LaCd3As3 in Ama2 | DFT-r2SCAN | volume per atom: 26 Å³/atom
Sr₃Co₂O₆ in R3̄c | DFT-r2SCAN | volume per atom: 13 Å³/atom